B1 CdS, Sb_Cd, 6.25% Sb doping / r²SCAN / unit-cell edge length a: 5.476 Å / average bond length at the dopant site (6 nearest neighbors): 2.730 Å / relative change in volume per atom: 1.231 %
Ti3ZnAl [Cmcm] / r²SCAN / unit-cell edge length a: 3.952 Å / b lattice parameter: 20.48 Å / lattice constant c: 3.947 Å / theoretical density: 4.906 g/cm³ / ⟨dNN⟩: 2.793 Å / minimum nearest-neighbour distance: 2.793 Å
Ag2ZnGeSe4 [I-4] / r²SCAN / unit-cell edge length a: 6.007 Å / lattice constant c: 11.01 Å
CsRbBrI [P4/mmm], Cl_Br, site fraction 1/8 / r²SCAN / unit-cell edge length a: 5.279 Å / lattice constant c: 7.306 Å / average bond length at the dopant site (6 nearest neighbors): 3.627 Å / relative change in volume per atom: -0.580 %
CsCaInBr6 [P312], K_Cs, site fraction 1/6 / HSE06 / unit-cell edge length a: 7.314 Å / lattice constant c: 7.980 Å / average bond length at the dopant site (6 nearest neighbors): 3.548 Å / relative change in volume per atom: -1.664 %
TiMoNi2Al4 [Pmm2], Nb_Mo, site fraction 1/4 / r²SCAN / unit-cell edge length a: 2.868 Å / b lattice parameter: 4.322 Å / lattice constant c: 8.997 Å / average bond length at the dopant site (12 nearest neighbors): 2.797 Å / relative change in volume per atom: 0.982 %
MnPdNiAu [I-4m2] / PBEsol / unit-cell edge length a: 3.838 Å / lattice constant c: 7.483 Å
Zr2Ti3NbN6 [P3m1] / r²SCAN / unit-cell edge length a: 3.096 Å / lattice constant c: 15.24 Å
4H-SnS2, Si_Sn, site fraction 1/8 / r²SCAN+rVV10 / unit-cell edge length a: 3.616 Å / lattice constant c: 11.95 Å / average bond length at the dopant site (6 nearest neighbors): 2.379 Å / relative change in volume per atom: -2.393 %
Bi3Sb3Se2Te7 [Cm], S_Se (next to 1 Bi and 2 Sb), site fraction 1/6 / r²SCAN+D3(BJ) / unit-cell edge length a: 22.21 Å / b lattice parameter: 4.272 Å / lattice constant c: 10.67 Å / average bond length at the dopant site (3 nearest neighbors): 2.712 Å / relative change in volume per atom: -0.258 %
Ta2WAl [P4/mmm] / r²SCAN / unit-cell edge length a: 3.335 Å / lattice constant c: 6.034 Å / theoretical density: 14.17 g/cm³ / ⟨dNN⟩: 2.794 Å / avg. distance from Ta to its 14 NNs: 2.984 Å
Sc4Al3N7 [R3m] / r²SCAN / unit-cell edge length a: 3.054 Å / lattice constant c: 52.21 Å
Mg2In7 [P-31m] / r²SCAN / unit-cell edge length a: 6.011 Å / lattice constant c: 7.201 Å / theoretical density: 6.281 g/cm³ / ⟨dNN⟩: 3.108 Å / minimum nearest-neighbour distance: 3.106 Å
Hf4InSn [P4/mcc], Ta_Hf, site fraction 1/16 / r²SCAN / unit-cell edge length a: 6.897 Å / lattice constant c: 5.540 Å / average bond length at the dopant site (5 nearest neighbors): 2.914 Å / relative change in volume per atom: -1.000 %
Ge2MnSe4 [R-3m], Fe_Mn, site fraction 1/4 / r²SCAN+rVV10 / unit-cell edge length a: 3.699 Å / lattice constant c: 38.63 Å / average bond length at the dopant site (6 nearest neighbors): 2.551 Å / relative change in volume per atom: -0.486 %
Ta2NbRu3 [P4/mmm], Sn_Nb, site fraction 1/4 / r²SCAN / unit-cell edge length a: 3.045 Å / lattice constant c: 10.27 Å / average bond length at the dopant site (14 nearest neighbors): 2.961 Å / relative change in volume per atom: -0.458 %